Formula; System; Theory; Remark; Result
TiAl3/4H-SiC(0001) metal-semiconductor junction; -; r²SCAN with HSE06 band edges; this method failed its lab check; "electron Schottky barrier 1.52 eV; hole Schottky barrier 1.62 eV"
Zr in place of Ni at the interface of NiSi2(110) on Si(110); 1.59×10¹⁴ per cm²; r2SCAN meta-GGA; "another sort of site lies lower; an idealized interface; this method failed its lab check"; "E_seg (relative to bulk NiSi2) -1.45 eV; Schottky barrier height change for electrons relative to the clean interface -0.17 eV"
I4/mcm Mo5Si3(101) on Pbcm TlF(100); -; r²SCAN+rVV10 with HSE06 band edges; this method failed a lab check: a barrier's change between two metals on one substrate; "electron Schottky barrier 0.36 eV; hole Schottky barrier 3.13 eV"
Zn0.4375Mg0.5625Se/In0.375Al0.1875Ga0.4375As on InP(110); -; HSE06 + spin-orbit coupling; -; "barrier height for holes going from Zn0.4375Mg0.5625Se to In0.375Al0.1875Ga0.4375As -1.416 eV; theoretical E_g(Zn0.4375Mg0.5625Se) 2.787 eV; theoretical E_g(In0.375Al0.1875Ga0.4375As) 0.883 eV"
LaNi3/InGaAs2(110) metal-semiconductor junction; -; r2SCAN meta-GGA; -; specific interface energy γ_i -1.59 J/m^2
β-AlGa0.5In0.5O3–β-In0.25Al0.75GaO3 heterointerface, pseudomorphic on β-Ga2O3(−201); -; a dielectric-dependent hybrid + spin-orbit coupling; this method failed a lab check: barrier for holes; barrier height for holes going from β-AlGa0.5In0.5O3 to β-In0.25Al0.75GaO3 0.192 eV
LuSi/Si(001) metal-semiconductor junction, with interfacial P; -; r²SCAN with HSE06 band edges; this method failed its lab check; "electron Schottky barrier 0.23 eV; hole Schottky barrier 0.89 eV"
Re(0001)–TiSi2(111) (C49 structure) interface; -; r²SCAN+rVV10; -; separation between the metal and substrate slabs 1.82 Å
tetragonal PbTiO3(210) covered by orthorhombic Ti6Ge5(011); -; r²SCAN+rVV10 with HSE06 band edges; this method failed a lab check: a barrier's change between two metals on one substrate; "electron Schottky barrier 0.48 eV; hole Schottky barrier 2.37 eV"
trigonal GeO2(10-11)/cubic RuSi(100) interface; -; r²SCAN+rVV10 with HSE06 band edges; -; "barrier height for holes going from GeO2 to RuSi -3.43 eV; barrier height for electrons going from RuSi to GeO2 1.31 eV"
cubic TiIr3(111)/trigonal PbSb2O6(11-20) junction; -; r²SCAN+rVV10; -; "shortest interatomic distance across the interface 1.93 Å; potential step due to the interface dipole 0.08 eV"
interstitial chlorine atom at the interface of InAs grown on (001)-oriented GaSb; incorporated dose: 1.33x10^14 at/cm2; r2SCAN meta-GGA; -; "E_seg (relative to bulk InAs) -0.21 eV; change in the band offsets of InAs relative to GaSb 0.16 eV"